IrCe$_5$LaSe$_2$ in Amm2, orthorhombic / MACE-MPA-0 (machine-learned potential) / lowest zone-center optical phonon frequency (negative if imaginary) 33.01 cm^-1
CH$_7$Ga$_3$O in P$\bar{1}$, triclinic / rVV10 / lowest zone-center optical phonon frequency (negative if imaginary) 27.07 cm^-1
orthopyroxene MgGeO$_3$, (001)-plane biaxial strain: -0.75% / HSE06 / lowest zone-center optical phonon frequency (negative if imaginary) 59.98 cm^-1
SnZn$_2$SiO$_6$ in R3, rhombohedral / rigid-ion Morse (force field) / lowest zone-center optical phonon frequency (negative if imaginary) 134.6 cm^-1